Computed values

## amorphous Si55Ta25Sc20 oxynitride with 29% N
hybrid DFT (HSE06) results
remark: a learned potential made the glass
calculated Eg (with band tails): 3.411 eV

## amorphous Hf64Mg19Nb10Al7 oxide
r2SCAN+rVV10 results
remark: a learned potential made the glass; this method failed its lab check; its conductivities tend to be low
Allen-Feldman thermal conductivity at 300 K: 0.870 W m⁻¹ K⁻¹
300 K thermal diffusivity: 0.337 mm²/s

## amorphous GeSeS (atomic ratio Ge:Se:S = 32:44:24)
DFT (r2SCAN) results
remark: a learned potential made the glass
static dielectric constant: 7.350

## amorphous FeZrGaP (atomic ratio Fe:Zr:Ga:P = 65:8:6:21)
DFT (r2SCAN) results
remark: a learned potential made the glass; this method failed its lab check
lattice component of the thermal conductivity at 300 K: 0.72 W m⁻¹ K⁻¹

## amorphous Hf70Y30 oxynitride with 40% N
r2SCAN+rVV10 results
remark: a learned potential made the glass
optical relative permittivity ε_opt: 5.31
static dielectric constant: 26.3

## amorphous Al51Ti49 oxide
r2SCAN+rVV10 results
remark: a learned potential made the glass; this method failed its lab check; its conductivities tend to be low
Allen-Feldman thermal conductivity at 300 K: 1.34 W m⁻¹ K⁻¹
300 K thermal diffusivity: 0.518 mm²/s

## amorphous C:H (89 at.% C and 11 at.% H, mass density 2.505 g cm⁻³)
r2SCAN+rVV10 results
remark: a learned potential made the glass
pressure in the simulation cell: 5.1 GPa

## amorphous Si19.9B13.2Zn3.7O63.2
r2SCAN+rVV10 results
remark: a learned potential made the glass; the cells have voids
vibrational specific heat (harmonic, T = 500 K): 0.973 J/g·K
vibrational specific heat (harmonic, T = 600 K): 1.04 J/g·K

## amorphous GeSiTe (atomic ratio Ge:Si:Te = 26:23:51)
r2SCAN+rVV10 results
remark: a learned potential made the glass
ρ: 4.75 g/cc

## amorphous GeAsSeS (atomic ratio Ge:As:Se:S = 5:22:51:22)
r2SCAN+rVV10 results
remark: a learned potential made the glass
ρ: 3.840 g/cc
E: 13.219 GPa
average atomic coordination: 2.323
average bond length: 2.345 angstrom
ΔE_form: -0.032 eV atom⁻¹

## amorphous Ti22.6Hf6.5Y5.1O65.8
r2SCAN+rVV10 results
remark: a learned potential made the glass; this method failed its lab check; its conductivities tend to be low
Allen-Feldman thermal conductivity at 300 K: 1.03 W m⁻¹ K⁻¹
300 K thermal diffusivity: 0.391 mm²/s

## amorphous P9Se51Te40
r2SCAN+rVV10 results
remark: a learned potential made the glass
vibrational specific heat (harmonic, T = 100 K): 0.199 J/g·K
vibrational specific heat (harmonic, T = 150 K): 0.227 J/g·K
vibrational specific heat (harmonic, T = 200 K): 0.241 J/g·K
vibrational specific heat (harmonic, T = 250 K): 0.249 J/g·K
vibrational specific heat (harmonic, T = 300 K): 0.253 J/g·K
vibrational specific heat (harmonic, T = 400 K): 0.258 J/g·K